Relaxed structures from a DFT study of MgZnO2 (Pmc21) with Hf on 3.12% of the Zn sites (6.6×10²⁰ cm⁻³); ordered alloy, periodic array of neutral dopants, at the undoped r2SCAN lattice

They can include metastable forms, forms that only their symmetry keeps from distorting, and reference structures, such as a clean host or a free molecule. Many lattices were held, and may come from another functional.

A doped cell (1 Hf, 32 Mg, 64 O and 31 Zn atoms), relaxed in r2SCAN on the undoped crystal's lattice:
128
Lattice="6.5291 0 10.3053 6.5291 0 -10.3053 6.5291 11.228 0" pbc="T T T"
Mg 9.827 4.724 -7.753
Mg 13.012 10.173 -7.798
Zn 11.414 7.477 -7.722
Hf 8.161 1.851 -7.549
O 8.161 3.781 -7.396
O 6.429 0.862 -7.284
O 9.784 6.551 -7.11
O 11.4 9.352 -7.132
O 8.161 1.731 -5.507
Mg 6.45 0.891 -5.191
Mg 9.873 0.891 -5.191
Zn 14.69 9.357 -5.167
Zn 11.396 3.744 -5.118
Mg 9.774 6.554 -5.137
Mg 13.051 6.572 -5.125
Zn 11.403 9.334 -5.139
O 4.884 1.846 -4.585
Zn 8.161 3.516 -4.576
O 11.41 7.461 -4.561
O 13.049 10.288 -4.566
O 6.546 4.692 -4.523
O 9.777 4.692 -4.523
O 8.161 7.475 -4.544
O 9.79 10.309 -4.544
Zn 4.939 1.876 -2.58
Zn 11.384 1.876 -2.58
Zn 8.161 1.994 -2.566
Mg 13.063 4.654 -2.572
Zn 8.161 7.473 -2.556
Zn 11.427 7.49 -2.575
Zn 14.69 7.491 -2.582
Mg 9.8 10.274 -2.574
Mg 13.074 10.288 -2.585
Mg 16.307 10.288 -2.585
Mg 6.524 4.682 -2.528
Mg 9.799 4.682 -2.528
O 3.273 0.928 -1.985
O 6.549 0.917 -1.959
O 9.774 0.917 -1.959
O 4.889 3.758 -1.988
O 11.434 3.758 -1.988
O 13.064 6.531 -1.988
O 8.161 9.372 -2.004
O 11.443 9.376 -2.005
O 14.69 9.364 -1.992
O 6.513 6.559 -1.943
O 9.809 6.559 -1.943
O 8.161 3.905 -1.802
Mg 3.298 0.936 -0.028
Mg 13.025 0.936 -0.028
Mg 6.55 0.958 -0.003
Mg 9.772 0.958 -0.003
Zn 4.919 3.763 -0.01
Zn 11.404 3.763 -0.01
Zn 14.69 3.776 0.017
Mg 6.527 6.573 0.026
Mg 9.796 6.573 0.026
Mg 13.058 6.581 -0.021
Mg 16.323 6.581 -0.021
Zn 8.161 9.34 -0.03
Zn 11.458 9.353 -0.027
Zn 14.69 9.364 -0.005
Zn 17.923 9.353 -0.027
Zn 8.161 3.786 0.13
O 4.909 1.87 0.565
O 8.161 1.87 0.629
O 11.414 1.87 0.565
O 3.274 4.707 0.582
O 13.049 4.707 0.582
O 4.887 7.483 0.597
O 8.161 7.48 0.614
O 11.436 7.483 0.597
O 14.69 7.477 0.582
O 6.521 10.292 0.557
O 9.802 10.292 0.557
O 13.064 10.317 0.616
O 16.317 10.317 0.616
O 1.632 1.806 0.671
O 6.494 4.723 0.683
O 9.828 4.723 0.683
Zn 5.023 1.912 2.527
Zn 11.299 1.912 2.527
Mg 9.84 10.173 2.507
Zn 8.161 1.877 2.603
Mg 6.52 4.678 2.638
Mg 9.802 4.678 2.638
Mg 13.024 4.724 2.553
Zn 8.161 7.478 2.6
Zn 11.438 7.477 2.584
Zn 14.69 7.5 2.571
Mg 13.072 10.267 2.583
Mg 16.309 10.267 2.583
O 3.365 0.862 3.022
O 8.161 9.399 3.137
O 6.547 0.905 3.202
O 9.776 0.905 3.202
O 4.874 3.75 3.18
O 8.161 3.761 3.184
O 11.449 3.75 3.18
O 6.524 6.554 3.21
O 9.799 6.554 3.21
O 13.067 6.551 3.195
O 11.452 9.352 3.174
O 14.69 9.366 3.179
Mg 6.547 0.948 5.171
Mg 9.776 0.948 5.171
Zn 8.161 3.748 5.176
Zn 11.456 3.744 5.187
Mg 9.801 6.572 5.18
Mg 13.078 6.554 5.168
Zn 11.449 9.334 5.166
Zn 14.69 9.347 5.171
O 4.909 1.846 5.721
O 8.161 1.867 5.749
O 8.161 7.481 5.732
O 11.442 7.461 5.744
O 9.803 10.288 5.74
O 6.524 4.692 5.758
O 9.799 4.692 5.758
O 13.061 10.309 5.761
Zn 8.161 1.868 7.732
Mg 9.789 4.654 7.733
Zn 11.425 7.49 7.731
Mg 13.052 10.274 7.731
O 6.52 0.928 8.32
O 8.161 3.742 8.345
O 9.788 6.531 8.318
O 11.409 9.376 8.3
